r²SCAN+D3(BJ) gives titanium at the hafnium position (TiHf) in monoclinic HfTe3 (P21/m, No. 11) (on 1 of 8 sublattice sites) a lattice constant a of 5.879 Å, a lattice constant b of 3.893 Å, a lattice constant c of 10.16 Å, a mean distance from the doped site to its 8 nearest neighbours of 2.934 Å and a change in volume per atom of -0.737 %.

r²SCAN predicts that orthorhombic V2O5 (Fdd2, No. 43) has a lattice constant a of 10.14 Å, a lattice constant b of 19.97 Å and a lattice constant c of 5.527 Å.

GGA-PBEsol predicts that iron at the nickel position (FeNi) in tetragonal NiCr2O4 (I41/amd, No. 141) (on 1 of 4 sublattice sites) has a lattice constant a of 5.851 Å, a lattice constant c of 8.215 Å, a mean distance from the doped site to its 4 nearest neighbours of 1.943 Å and a change in volume per atom of 1.602 %.

r²SCAN+D3(BJ) gives triclinic TaWS3Se (P1, No. 1) a lattice constant a of 3.281 Å, a lattice constant b of 5.693 Å and a lattice constant c of 12.82 Å.

r²SCAN predicts that mercury at the zinc position (HgZn) (site 2 of 2) in monoclinic MgCd2Zn2O5 (Cm, No. 8) (on 1 of 6 sublattice sites) has a lattice constant a of 11.20 Å, a lattice constant b of 3.372 Å, a lattice constant c of 8.355 Å, a mean distance from the doped site to its 4 nearest neighbours of 2.253 Å and a change in volume per atom of 2.661 %.

r²SCAN gives Co substituting for Ni (site 2 of 3) in Ni8In2Bi (P4/mmm) (1 in 32) a lattice constant a of 3.701 Å, a lattice constant c of 11.08 Å, a mean distance from the doped site to its 12 nearest neighbours of 2.610 Å and a change in volume per atom of 0.317 %.

r²SCAN gives niobium at the ruthenium position (NbRu) in tetragonal Ru2Al3 (I4/mmm, No. 139) (on 1 of 10 sublattice sites) a lattice constant a of 3.098 Å, a lattice constant c of 14.45 Å, a mean distance from the doped site to its 14 nearest neighbours of 2.854 Å and a change in volume per atom of 2.532 %.

r²SCAN predicts that 2H-SiC (P63mc, No. 186) has a lattice constant a of 3.074 Å, a lattice constant c of 5.047 Å, a density of 3.223 g/cm³, a mean distance to the nearest neighbour of 1.882 Å and a mean distance from C to its 4 nearest neighbours of 1.886 Å. When it is measured, a = 3.08 Å (2H, approximate value) and the density is 3.18 g/cm³ (α (2H), single crystal, whiskers).

r²SCAN predicts that rhombohedral Ba2Au6ZnGa (R-3m, No. 166) has a lattice constant a of 6.875 Å, a lattice constant c of 17.85 Å, a density of 10.85 g/cm³, a mean distance to the nearest neighbour of 2.723 Å and a shortest distance between two atoms of 2.522 Å.

r²SCAN gives trigonal BaBr2 (P31m, No. 157) a lattice constant a of 8.539 Å and a lattice constant c of 4.879 Å.

r²SCAN predicts that indium at the zinc position (InZn) (site 3 of 3) in orthorhombic Ba4PdZn3 (Pmm2, No. 25) (on 1 of 12 sublattice sites) has a lattice constant a of 4.742 Å, a lattice constant b of 4.810 Å, a lattice constant c of 12.28 Å, a mean distance from the doped site to its 2 nearest neighbours of 2.813 Å and a change in volume per atom of 1.073 %.

r²SCAN gives niobium at the zirconium position (NbZr) in orthorhombic Hf2ZrIrAu2Al3 (Amm2, No. 38) (on 1 of 4 sublattice sites) a lattice constant a of 4.108 Å, a lattice constant b of 11.65 Å, a lattice constant c of 6.684 Å, a mean distance from the doped site to its 11 nearest neighbours of 2.991 Å and a change in volume per atom of -0.638 %.

r²SCAN gives orthorhombic Cu2CdSiTe4 (Aem2, No. 39) a lattice constant a of 8.581 Å, a lattice constant b of 8.726 Å, a lattice constant c of 12.10 Å, a density of 5.703 g/cm³, a mean distance to the nearest neighbour of 2.571 Å and a mean distance from Te to its 4 nearest neighbours of 2.646 Å. As measured, Cu2CdSiTe4 (tetragonal, I-42m) has a density of 5.8811 g/cm³ (calculated from X-ray cell).

r²SCAN gives carbon at the nitrogen position (CN) in tetragonal LaIrSiN (P4/nmm, No. 129) (on 1 of 8 sublattice sites) a lattice constant a of 4.019 Å, a lattice constant c of 8.252 Å, a mean distance from the doped site to its nearest neighbour of 1.820 Å and a change in volume per atom of 0.499 %.

GGA-PBEsol gives triclinic CuClI (P-1, No. 2) a lattice constant a of 4.121 Å, a lattice constant b of 6.439 Å, a lattice constant c of 6.598 Å, a density of 4.879 g/cm³, a mean distance to the nearest neighbour of 2.349 Å and a shortest distance between two atoms of 2.259 Å.

r²SCAN gives indium at the magnesium position (InMg) (20-fold site) in monoclinic MgNi3 (C2/m, No. 12) (on 1 of 9 sublattice sites) a lattice constant a of 8.187 Å, a lattice constant b of 4.727 Å, a lattice constant c of 8.288 Å, a mean distance from the doped site to its 20 nearest neighbours of 3.001 Å and a change in volume per atom of 0.269 %.

HSE predicts that tin at the phosphorus position (SnP) in hexagonal RbAlPH (P63mc, No. 186) (on 1 of 18 sublattice sites) has a lattice constant a of 4.006 Å, a lattice constant c of 12.75 Å, a mean distance from the doped site to its 3 nearest neighbours of 2.632 Å and a change in volume per atom of 1.653 %.

r²SCAN predicts that iodine at the selenium position (ISe) (next to 1 Hg and 3 Mg) in orthorhombic ordered Mg0.5Hg0.5Se (Pmn21, No. 31) (on 1 of 16 sublattice sites) has a lattice constant a of 4.357 Å, a lattice constant b of 8.606 Å, a lattice constant c of 6.130 Å, a mean distance from the doped site to its 4 nearest neighbours of 3.026 Å and a change in volume per atom of 3.243 %.

r²SCAN gives manganese at the iron position (MnFe) in monoclinic FeSbSe (P21/c, No. 14) (on 1 of 12 sublattice sites) (remark: doubtful) a lattice constant a of 6.264 Å, a lattice constant b of 6.147 Å, a lattice constant c of 6.268 Å and a change in volume per atom of 4.142 %.

r²SCAN gives monoclinic In5GaP3As3 (Pm, No. 6) a lattice constant a of 7.269 Å, a lattice constant b of 4.190 Å and a lattice constant c of 10.28 Å.

r²SCAN gives tungsten at the titanium position (WTi) (next to 2 Au, 6 Ga and 4 Ti) in orthorhombic Ti6AuGa5 (Immm, No. 71) (on 1 of 18 sublattice sites) a lattice constant a of 3.965 Å, a lattice constant b of 7.971 Å, a lattice constant c of 11.83 Å, a mean distance from the doped site to its 12 nearest neighbours of 2.796 Å and a change in volume per atom of -0.338 %.

r²SCAN gives Cd substituting for In in Pd2ZnIn (P4/mmm) (1 in 8) a lattice constant a of 3.038 Å, a lattice constant c of 6.781 Å, a mean distance from the doped site to its 14 nearest neighbours of 2.974 Å and a change in volume per atom of -0.251 %.

r²SCAN gives Cd substituting for Mg in MgNi2AuN (P4/mmm) (1 in 6) a lattice constant a of 3.813 Å, a lattice constant c of 4.194 Å, a mean distance from the doped site to its 2 nearest neighbours of 2.210 Å and a change in volume per atom of 1.521 %.

r²SCAN gives tetragonal MgMoRh2 (P4/mmm, No. 123) a lattice constant a of 2.861 Å and a lattice constant c of 7.165 Å.

r²SCAN+D3(BJ) predicts that bismuth at the hafnium position (BiHf) in monoclinic HfSnPt2Se8 (P2/m, No. 10) (on 1 of 4 sublattice sites) has a lattice constant a of 6.435 Å, a lattice constant b of 3.785 Å, a lattice constant c of 11.65 Å, a mean distance from the doped site to its 6 nearest neighbours of 2.848 Å and a change in volume per atom of -0.275 %.

r²SCAN gives Hg substituting for Ga (next to 5 Ga, 1 Sn and 6 Ti) in Ti4Ga5Sn (P4/m) (1 in 15) a lattice constant a of 6.378 Å, a lattice constant c of 4.037 Å, a mean distance from the doped site to its 12 nearest neighbours of 2.890 Å and a change in volume per atom of 1.254 %.

r²SCAN predicts that phosphorus at the arsenic position (PAs) in tetragonal Ag2InAsTe4 (I-4, No. 82) (on 1 of 4 sublattice sites) has a lattice constant a of 6.558 Å, a lattice constant c of 12.55 Å, a mean distance from the doped site to its 4 nearest neighbours of 2.728 Å and a change in volume per atom of -0.558 %.

r²SCAN gives tetragonal CrFePt6 (P4/mmm, No. 123) a lattice constant a of 5.506 Å, a lattice constant c of 3.904 Å, a density of 17.93 g/cm³, a mean distance to the nearest neighbour of 2.745 Å and a mean distance from Pt to its 12 nearest neighbours of 2.756 Å.

r²SCAN+D3(BJ) predicts that rubidium at the barium position (RbBa) in monoclinic BaSbSe2F (P21/c, No. 14) (on 1 of 8 sublattice sites) has a lattice constant a of 14.25 Å, a lattice constant b of 6.291 Å, a lattice constant c of 6.202 Å, a mean distance from the doped site to its 4 nearest neighbours of 2.813 Å and a change in volume per atom of 0.494 %.

GGA-PBEsol gives In6AsSb5 (Amm2) a lattice constant a of 17.17 Å, a lattice constant b of 5.957 Å and a lattice constant c of 6.184 Å.

r²SCAN predicts that Rh substituting for Ga (site 1 of 2) in beta-Ga2Se3 (Cc) (8.33% Rh) has a lattice constant a of 6.727 Å, a lattice constant b of 11.71 Å, a lattice constant c of 6.635 Å, a mean distance from the doped site to its 4 nearest neighbours of 2.400 Å and a change in volume per atom of -1.223 %.

r²SCAN+D3(BJ) gives tellurium at the selenium position (TeSe) in orthorhombic AgSe2NbO7 (Cmcm, No. 63) (on 1 of 8 sublattice sites) a lattice constant a of 10.70 Å, a lattice constant b of 7.832 Å, a lattice constant c of 7.303 Å, a mean distance from the doped site to its 3 nearest neighbours of 1.897 Å and a change in volume per atom of 0.509 %.